DFT results

Q: What does PBE give for ordered Sn0.25Ge0.25Si0.5O2 (space group Immm) (remark: doubtful: it includes the strain energy of another functional's geometry)?
A: The alloy formation enthalpy from the Cmmm parent compounds GeSiO4 and SnSiO4 is 19.38 meV per atom.